Calculated properties

Calculations on a Zn-on-Mg substitution (Zn_Mg) in tetragonal MgF2 (defect formation energy minimized over growth conditions) with r2SCAN with HSE06 band edges (remark: further charges may be stable) yield a defect formation enthalpy with the Fermi energy at midgap of 0.14 eV.
Calculations on C on As's site in CdIn4As4S (R3m) (site 3a at 0 0 0.75, in the growth that favours it most) with r2SCAN+rVV10 with HSE06 band edges yield a defect formation enthalpy with the Fermi energy at midgap of 2.23 eV.